Simulation summary

[r2SCAN+rVV10] delta-GeS2 (space group I41/acd): vibrational free energy (50 K) = 44 meV/atom, vibrational free energy (100 K) = 40 meV/atom, vibrational free energy (200 K) = 25 meV/atom, vibrational free energy (298 K) = -1 meV/atom, vibrational free energy (600 K) = -118 meV/atom, vibrational free energy (1000 K) = -332 meV/atom